Computed values

crystal & symmetry & case & functional & remark & result \\
\hline
orthorhombic SrCaMnSe$_{3}$ & Cmcm & phosphorus substitutional on selenium (6-fold site), 1/18 substitution & PBEsol & not the ground state & substitution energy E$_{sub}$ 1.51 eV \\
NbW3Se6Te2 & Pm & Mo substituting for W (site 1 of 3), 1 in 6 & r²SCAN+rVV10+SOC & - & DOS near E$_{F}$ (about ±0.4 eV) 0.280 states/eV per atom \\
cubic HfFe$_{4}$Pt & F$\bar{4}$3m & neutral hafnium vacancy, 24-site supercell & MS-B86bl & doubtful & net spin magnetization integrated over the cell 40.55 Bohr magnetons \\
orthorhombic In$_{3}$N$_{2}$P & Cmc2$_{1}$ & gallium substitutional on indium (site 3 of 3), 1/12 substitution & PET-OMat-S (machine-learned potential) & - & substitution energy E$_{sub}$ -0.39 eV \\